With DFT (PBEsol), we obtain for self-diffusion along a grain boundary in fcc Al (Σ9 symmetric tilt, plane (114), axis [11̄0]) (remark: the same calculation in r2SCAN missed its lab check) an E_f(V_Al) of 0.61 eV and an Al self-interstitial atom formation energy of 0.55 eV.